Simulation summary

NiAs-type AuSn, (10-10) surface plane, 3.8 Å film by PBE+D3(BJ) → electron work function 4.31 eV
hexagonal WAl5 in No. 182, (10-10) surface plane, 8.4 Å film by DFT (LDA) → electron work function 4.38 eV
BaFe2S4 in I4/m, (100) surface, 10.9 Å film by DFT-PBE (remark: doubtful) → electron work function 4.43 eV
B2CTe, Te-site Sb in a sheet, 11.1% Sb by DFT-r2SCAN (remark: doubtful) → electron work function 3.01 eV
orthorhombic TiSi in No. 65, (010) surface plane, 4.1 Å film by DFT-PBEsol → electron work function 3.74 eV
Co2NiSi6 in I4/mmm, (101) surface, 14.8 Å film by DFT-PBEsol → electron work function 4.82 eV
hexagonal InC in No. 194, (0001) surface plane, 12.5 Å film by DFT-PBEsol → electron work function 4.44 eV
2H-VS2 in No. 194, 2D sheet, 4 layers by vdW-DF → electron work function 5.92 eV